Calculated properties

compound  case  functional  remark  core-level C 1s binding-energy shift (relative to C bonded to H and 2 C in gaseous aniline, 1.39 and 1.39 Å from its heavy neighbours) [eV]
clean Si(100)-p(2×2) surface with asymmetric dimers  C atom (bonded to H and 2 C; one of 3 alike) of intact adsorbed aniline, coverage 0.85 × 10¹⁴ cm⁻²  PBEsol ΔSCF on r²SCAN+rVV10 geometries  not checked against measurements; less sure, as electrons probably drifted into a level that the hole pulls down  -0.55